Ge<sub>3</sub>Pb<sub>5</sub> (#42) was studied in r²SCAN, where its formation energy equals 0.22 eV per atom. Within optB88-vdW, Pt7Pd2 (P-31m) is found to have a density of states within about 0.2 eV of the Fermi level of 1.875 states/eV per atom. Within PET-OMat-S (machine-learned potential), the Cu-Zn-Ga compound Cu<sub>9</sub>ZnGa<sub>2</sub> (#123) is found to have a formation energy of -0.09 eV per atom. barium orthogermanate (Ba<sub>2</sub>GeO<sub>4</sub>) (#40) was studied in rigid-ion Morse (force field) (remark: without LO-TO splitting), where its highest zone-center phonon equals 873 cm⁻¹. the La-Ir-Ga-Pb compound La<sub>2</sub>Ir<sub>4</sub>GaPb<sub>3</sub> (#115) was studied in SevenNet-0 (machine-learned potential) (remark: doubtful: it relaxed to a cell whose proportions differ from the given one's by over 8%), where its formation energy equals -0.31 eV per atom. hafnium tantalum arsenide (Hf<sub>2</sub>Ta<sub>3</sub>As<sub>4</sub>) (#8) was studied in GGA-PBEsol, where its computed band gap equals 0.00 eV. Within MACE-MPA-0 (machine-learned potential), V<sub>3</sub>NP (#140) is found to have a volume of 11.6 Å³ per atom. Within r²SCAN, CsSnI<sub>2</sub>Br perovskite (#123) (remark: doubtful) is found to have an energy relative to the Pmmm structure of -28.85 meV/atom. Within r2SCAN+rVV10, PtSe2O8 (C2/m) (on the lattice of PtS2O8) is found to have a computed band gap of 2.15 eV. the Zr-Co-Sn compound Zr<sub>2</sub>Co<sub>2</sub>Sn (#127) was studied in r²SCAN, where its formation energy equals -0.36 eV per atom. the Y-Zn-Pb compound YZnPb (#194) was studied in r²SCAN, where its computed band gap equals 0.00 eV. Within vdW-DF-C09, ordered Zn<sub>0.5</sub>Cd<sub>0.5</sub>S<sub>0.25</sub>Se<sub>0.5</sub>Te<sub>0.25</sub> (#38) is found to have a hole mass (harmonic mean over directions) of 0.167 m_e. ordered Sn<sub>0.3125</sub>Ge<sub>0.625</sub>Si<sub>0.0625</sub> (#156) was studied in r²SCAN, where its lattice constant a equals 4.189 Å, its lattice constant c equals 27.73 Å, its density equals 5.312 g/cm³ and its mean distance to the nearest neighbour equals 2.532 Å. the Ni-Al compound Ni<sub>5</sub>Al<sub>6</sub> (#71) was studied in HSE12s, where its density of states within about 0.4 eV of the Fermi level equals 0.293 states/eV per atom. Within GGA-PBEsol, the Ti-Mo compound TiMo<sub>3</sub> (#225) (at 5 GPa) is found to have a density of states within about 0.2 eV of the Fermi level of 0.754 states/eV per atom, a mean Fermi velocity of 5.980 10⁵ m/s, a shear modulus (Hill average) of 81.58 GPa, a Young's modulus (Hill average) of 221.3 GPa, an elastic constant C11 of 413.1 GPa and an elastic constant C12 of 178.8 GPa. Within rev-vdW-DF2, lithium silver iodide (Li<sub>3</sub>AgI<sub>4</sub>) (#38) is found to have an electron effective mass of 0.28 electron masses. NbAuGa (P-6m2) was studied in r²SCAN, where its density of states within about 0.4 eV of the Fermi level equals 0.583 states/eV per atom, its shear modulus (Hill average) equals 66.84 GPa, its Young's modulus (Hill average) equals 177.7 GPa, its elastic constant C11 equals 269.9 GPa, its elastic constant C12 equals 168.1 GPa and its elastic constant C13 equals 114.0 GPa. Within r²SCAN, the Ta-Cu compound TaCu (#123) is found to have a density of states within about 0.2 eV of the Fermi level of 0.824 states/eV per atom and an energy relative to the CsCl type structure of -53.67 meV/atom. Within PBEsol+SOC, barium cobalt germanide (BaCo<sub>2</sub>Ge) (#194) is found to have a density of states within about 0.2 eV of the Fermi level of 1.158 states/eV per atom, a largest spin moment on one atom of 1.328 μB and a largest orbital moment on one atom, in size of 0.056 μB. Within HSE, Ru4Rh2NiAl7 (C2/m) (at 3 GPa) is found to have a volume of 12.7 Å³ per atom. Within MS-B86bl, nickel platinum selenide (NiPtSe<sub>2</sub>) (#58) is found to have a density of states within about 0.2 eV of the Fermi level of 0.479 states/eV per atom. molybdenum chromium carbide (Mo<sub>2</sub>Cr<sub>2</sub>C<sub>3</sub>) (#12) (+0.75% uniaxial strain along [010]) was studied in SevenNet-l3i5 (machine-learned potential), where its volume equals 10.9 Å³ per atom. copper chromium gallium oxide (Cu<sub>2</sub>CrGaO<sub>4</sub>) (#164) (spins 120° spiral) was studied in GGA-PBEsol, where its magnetic moment equals 0.00 μB per atom. palladium diselenide (PdSe<sub>2</sub>) (#205) was studied in GGA-PBEsol, where its density of states within about 0.4 eV of the Fermi level equals 0.565 states/eV per atom.